| Formula | Space group | Case | Theory | Remark | Result |
|---|---|---|---|---|---|
| aqueous-phase breaking of the Si-Br bond of SiH3-Br by the F⁻ ion | - | 3 further explicit waters, etchant at 1 mol/L, associative path | LC-ωPBE-D3(BJ)/SMD//B3LYP-D4 | this method missed its lab check; no saddle was found, so a constrained structure stands in for it | Gibbs energy of the Si–Br cleavage transition state (TS2) at 25 °C measured from the reactants at infinite separation -24.5 kJ/mol |
| gaseous TiC8Cl3H17N2 in the saturated vapor over solid Ti2(iPr-amd)2Cl6 | - | molecular crystal, space group P21/c, 2 formula units per primitive cell | r²SCAN-D4//rev-vdW-DF2 | the same calculation in rev-vdW-DF2 missed its lab check on differences between like compounds; melting and decomposition are ignored; this method overstates metal-organics' vapor pressures, on average over tenfold | amount fraction at the temperature at which the equilibrium vapour pressure is 1 Torr 1 |
| gas-phase protolysis MoO2(acac)2 + HI → MoO2(acac)I + Hacac | - | Hacac: acetylacetone (enol), acac: acetylacetonate | PBE0-D3(BJ)//ωB97X-D3(BJ) | the same calculation in ωB97M-V missed its lab check on activation energies | activation enthalpy at 298 K relative to the separated reactants on the singlet surface 35.8 kJ/mol |
| monoclinic ZrO2 | P21/c | C on O's site next to Y on Zr's site, charge 0, spin 1/2, on the O site with 3 Zr at a mean 2.09 Å, about C1 symmetry | r²SCAN on HSE06 geometries | - | total spin population on the C atoms 0.70 electrons; total spin population on the O atoms 0.22 electrons; total spin population on the Y atoms 0.00 electrons; total spin population on the Zr atoms 0.08 electrons |